## amorphous In-Ga-Zn oxide (In:Ga:Zn = 1:3:6), O atom (bonded to 1 In, 1 Ga and 2 Zn; 2.79 Å from the defect) at interstitial H (charge -1; as H on metal; nearest metals In at 1.8 Å, Zn at 1.9 Å, Zn at 2.5 Å, Zn at 3.0 Å and Zn at 3.0 Å)
DFT-r2SCAN results
remark: such values missed their lab check; a learned potential made the glass; usually not the lowest form at this charge
nuclear quadrupole coupling constant C_Q of ¹⁷O: 3.37 MHz
η (EFG): 0.51